Computed values

amorphous TiO$_{2}$ with 4.1 OH/nm², reaction O-H* + MoO2(acac)2 → O-MoO2(acac)* + Hacac (MoO2(acac)2 = bis(acetylacetonato)dioxomolybdenum), surface cell area 1.46 nm², p = 10 Pa | transition-state theory on rev-vdW-DF2//r2SCAN+rVV10 (remark: this method missed its lab check on sticking probabilities; a lower path may exist; a lower, reacted state exists; one patch of a glass that a learned potential made; the saddle may be that of another motion; with estimated vibrations) | Arrhenius activation energy of the reaction from the adsorbed state (250 °C) 0.82 eV | log10 of the rate constant of the reaction from the adsorbed state in s⁻¹ (250 °C) 5.1 | log10 of the reverse rate constant in s⁻¹ (250 °C) 5.9 | log10 of the reaction probability per collision (250 °C) -1.9
SiMe3Cl adsorbed on Si0.5Ge0.5(100), with OH on each dimer's Si and H on its Ge, on alternate sides of the row, intact molecule, surface coverage 0.82 nm^-2 | r2SCAN+rVV10 (remark: one random arrangement of the alloy) | deformation energy of the surface 0.11 eV | deformation energy of the adsorbate 0.03 eV | interaction energy of the deformed adsorbate and surface -0.67 eV | nonlocal dispersion term of the adsorption energy -0.27 eV
gallium mononitride, fluorine–silicon defect pair (F$_{i}$–Si$_{Ga}$), charge 0, atom: Si with 1 F at 1.79 Å and 4 N at 1.83 to 1.85 Å, part of the defect | HSE06 ΔSCF on r2SCAN geometries (remark: such values missed their lab check; the frozen core may make Si's shifts 10 to 20% too large) | core-level Si 2p binding-energy shift (relative to Si on Ga's site at charge +1) -0.17 eV
2H-MoSe2 (P63/mmc) with V on 3.12% of the Mo sites (5.0×10²⁰ cm⁻³), bulk layered crystal, periodic array of neutral dopants, at the undoped r2SCAN+rVV10 lattice, no spin-orbit coupling | r2SCAN on r2SCAN+rVV10 geometries (remark: the same calculation in HSE06 missed its lab check) | optical effective mass along c (undoped host with as many holes in rigid bands) 1.41 m_e | optical effective mass perpendicular to c (undoped host with as many holes in rigid bands) 0.870 m_e
amorphous InGaO_x (In/Ga = 3/1), O atom (bonded to 3 In and 1 Ga; 2.70 Å from the defect) at interstitial H (charge -1; as H on metal; nearest metals In at 1.9 Å, In at 2.0 Å, Ga at 3.0 Å, In at 3.1 Å and In at 3.4 Å) | HSE06 on r2SCAN geometries (remark: such values missed their lab check; a learned potential made the glass; usually not the lowest form at this charge; includes a lasting rearrangement of the glass) | quadrupole coupling C_Q of ¹⁷O -2.47 MHz
fcc Cu Σ9 (221)[1-10] symmetrical tilt grain boundary containing Al, on Cu sites, solute coverage 1.3 atoms/nm² | PBEsol + Landauer transport (remark: the same calculation in r2SCAN missed its lab check on pure metals' clean boundaries; the solute hardly binds there; the solute's site lies off the boundary plane; may not be converged) | specific resistance added to the clean boundary's 0.003 fΩ m² | specific resistance 0.249 fΩ m² | mean electron reflection probability 22.1 % | Landauer conductance per area 0.8877 ×10¹⁵ S/m²
amorphous In-Zn oxide (In:Zn = 1:1), Zn atom (bonded to 4 O and 1 H; to 4 O without the defect; 2.01 Å from the defect) at interstitial H (charge -1; as H on metal; nearest metals Zn at 1.8 Å, In at 1.9 Å, Zn at 2.0 Å, Zn at 3.0 Å and In at 3.1 Å) | r2SCAN (remark: not checked against measurements; a learned potential made the glass; it may ionize in a larger cell; usually not the lowest form at this charge; without the cell's charged background, about 0.2 eV higher per unit of positive charge; with the core hole its sign may differ) | initial-state Zn 1s binding-energy shift (relative to its element's mean in the defect-free film) -0.20 eV | initial-state Zn 1s binding-energy shift (relative to the same atom without the defect) 0.02 eV
a Si dangling bond (backed by three C) with added O near the interface of SiO2 on the polar faces of 4H-SiC, 0.8 Å into the 4H-SiC from interface 1, the Si face, (0001), of 4H-SiC against SiO2 | HISS (remark: one site in one model; the site was built around H, so may be tight; a lower structure may be missing; the passivant also bonds to other atoms; not checked against measurements) | passivation reaction energy (negative if exothermic) exchanging atoms with O2 molecules (Fermi level at mid-gap of 4H-SiC) -2.71 eV | passivation reaction energy (negative if exothermic) from H2O, releasing H2 (Fermi level at mid-gap of 4H-SiC) 0.04 eV
SiO$_{2}$ on the (001) surface of Si$_{0.75}$Ge$_{0.25}$ constrained in plane to the silicon lattice, Ge atom (bonded to 3 Si at 2.39 to 2.46 Å and 1 Ge at 2.49 Å; 0.5 Å into the Si0.75Ge0.25 from the interface) in a stack | HSE06 ΔSCF (remark: atoms' shifts narrowly missed their lab check; one small model of the interface; the alloy is an ordered stand-in) | core-level Ge 2p binding-energy shift (relative to the mean line inside the Si0.75Ge0.25) 0.13 eV
Br⁻ + GaBr$_{2}$⁺ ion-pair channel of gas-phase GaBr$_{3}$ under electron impact | ωB97M-V//ωB97X-D3(BJ) (remark: not checked against measurements) | thermochemical threshold energy at 0 K 7.99 eV
3C-carborundum, interstitial arsenic atom (As$_{i}$), defects of charge +5, ignoring scattering from mobile carriers | HSE06 (partly with r2SCAN force constants) + T-matrix and Boltzmann transport (remark: the same calculation in r2SCAN missed its lab check on dopants that give free carriers; the defect's scattering is probably a little low; may not be converged in the phonon mesh) | threshold defect concentration (lowering the lattice thermal conductivity at 300 K by 10%) 2.5e+18 cm⁻³ | threshold defect concentration (lowering the lattice thermal conductivity at 300 K by 50%) 4e+19 cm⁻³
HCN(ads) → CH(ads) + N(ads) on CoSi(100) with mixed Co/Si termination | r2SCAN+rVV10//rev-vdW-DF2 (remark: the same calculation in rev-vdW-DF2 missed its lab check; the slab's lower magnetic state isn't used) | activation barrier from the adsorbed reactant 1.29 eV | energy of the transition state relative to the gas-phase reactant -0.20 eV